DFT results

pyrochlore Yb2Ti2O7
functional: HSE06 hybrid DFT
calculated direct band gap: 4.15 eV

Bi2MgF12 [P-1]
functional: GW (G0W0 from r²SCAN)
calculated direct band gap: 6.29 eV
renormalisation factor Z at the valence-band maximum: 0.73
Z_CBM: 0.82
calculated Eg (with SOC): 6.32 eV
calculated smallest same-k valence-to-conduction gap with SOC: 6.32 eV